DFT results

Compound; System; Method; Remark; Result
the reaction cyclo[C(C(CH)(CH2))CH(O)CHC(C)CHCH]* → cyclo[C(C(C)(CH2))CH(O)CHC(C)CHCH]* + H* on Ru(0001); -; optB88-vdW//rev-vdW-DF2; not checked against measurements; ΔE_rxn (species adsorbed separately) -0.21 eV
elementary step Al(CH2CHCH2)I2* → Al(CH2CHCH2)I* + I* at the Al/Ni-terminated (110) surface of NiAl; -; RPBE//rev-vdW-DF2; "this method puts whole depositions too far uphill; a bond is so stretched that an adsorbate may be little more than its pieces"; ΔE_rxn (species adsorbed separately) -0.14 eV
otherwise clean Si(001)-2×1, strained by +3.0% in its plane; "reaction SiH2* → SiH* + H* (decomposition of an adsorbed fragment; the group's H moves to a surface Si atom that is bonded to its site) bridging neighbouring atoms of two dimers in one row (Si and Si), 2.51 nm² cell"; RPBE//r²SCAN+rVV10; "not checked against measurements; a bare dimer is flat rather than buckled in some state; a state with two lone dangling bonds may have a lower, spin-polarized form; on this stretched face a flat dimer may be lower; the reference surface isn't in its lowest form"; reaction energy 0.14 eV
surface step CH3C(O)NCH2* + O* → CH3C(O)NCH* + OH* on the (111) face of rhodium; -; RPBE//rev-vdW-DF2; not checked against measurements; ΔE_rxn (species adsorbed separately) 0.45 eV
dissociation of adsorbed (CH3)3CNH into adsorbed (CH3)3CN and H on Mo/N-terminated β-Mo2N(001); -; optB88-vdW//rev-vdW-DF2; not checked against measurements; ΔE_rxn (species adsorbed separately) -0.28 eV
splitting of chemisorbed SiClI3 into adsorbed SiI3 and a chlorine adatom on Si-terminated CoSi2(111); -; rev-vdW-DF2; not checked against measurements; ΔE_rxn (species adsorbed separately) -1.01 eV
a-SiO2 with a surface OH coverage of 4.1 per nm²; reaction O-H* + MoOF4 → O-MoOF3* + HF, 1.45 nm² supercell; r²SCAN+rVV10; "not checked against measurements; one patch of a glass that a learned potential made; the slab has a lower form"; "energy of the adsorbed products relative to the separated reactants -0.80 eV; ΔE_r for non-interacting reactants going to non-interacting products -0.51 eV; E_des of the gaseous product 0.29 eV"
the reaction Co(iPr-dad)2* → Co(CH3CH(CH3)NCHCNCH(CH3)CH3)(iPr-dad)* + H* on Co/Si-terminated CoSi(100); iPr-dad: 1,4-diisopropyl-1,4-diazabutadiene; RPBE//rev-vdW-DF2; "this method puts whole depositions too far uphill; an adsorbed state has a lower form, perhaps behind a barrier"; ΔE_rxn (species adsorbed separately) -1.40 eV